First-principles data

r²SCAN run on Ag7V8O24 in No. 5 (remark: the magnetic order is undecided) finished: magnetic moment per atom = 0.0 Bohr magnetons per atom